At the r2SCAN+rVV10 level, 2H-NbLiSe2 (#194) shows a density of 5.95 g/cm³, an energy above competing phases of -33 meV/atom and a cohesive energy of 4.70 eV/atom.
According to HSE06, δ-zinc dichloride has a computed band gap of 5.6 eV.
At the optB86b-vdW level, AlInBi2Se5 (#156) shows an energy of formation of -0.5 eV per atom.
At the the Bethe-Salpeter equation (on r2SCAN's bands) level, Al2K2As2O7 (#166) (gap: G0W0) shows a binding energy of the lowest singlet exciton by the Bethe-Salpeter equation of 1.611 eV, a height of the first bright exciton above the lowest singlet of 0.000 meV, a separation of the lowest singlet from the first that isn't dark of 0.000 meV, a total oscillator strength of the first bright exciton of 4.17 per nm³, a best-polarised oscillator strength of the first bright exciton of 6.3 per nm³ and a height of the lowest singlet exciton above the lowest triplet of 1092.8 meV.
At the r2SCAN+rVV10 level, AuRbO2 (#63) shows a computed band gap of 1.9 eV.
At the r2SCAN level, Mg2LiNaAs2 (#129) shows an electronic permittivity by r2SCAN of 6.62.
According to r2SCAN+U, KLi2FeF6 (R3) (remark: the magnetic order is undecided) has a net moment of 0.5 μB per atom.
At the r2SCAN level, ZrPS (#129) shows a density of 5.02 g/cm³, an energy above competing phases of 67 meV/atom, a cohesive energy of 5.42 eV/atom and a states at Fermi level of 0.32 per eV per atom.
At the r2SCAN level, KPtGe (Pnma) shows a share of sunlight that a flat surface absorbs of 42 %, a plasmonic quality −ε1/ε2 at 633 nm of 0.28, a reflectance at 633 nm of 55 %, a transmittance of daylight through a film 10 nm thick of 35 % and a contrast of the reflectance between polarisations at 633 nm of 11 points.
At the r2SCAN level, PdCd4 (Im-3m) shows an energy of formation of -0.2 eV per atom.
At the r2SCAN+rVV10 level, BaGe6 (#63) shows a net moment of 0.0 μB per atom.
According to r2SCAN, Cu3RhYb2 (#166) has an energy of formation of -0.4 eV per atom.
At the r2SCAN level, LiKO (#129) shows an energy of formation of -1.4 eV per atom.
According to r2SCAN, PdRu2Hf3 (#164) has a net moment of 0.0 μB per atom.
At the r2SCAN+D4 level, Sb2PoTe2 (#164) shows a volume of 34 Å³ per atom.
According to r2SCAN, Heusler GaMnRu2 (#225) has a net moment of 0.0 μB per atom.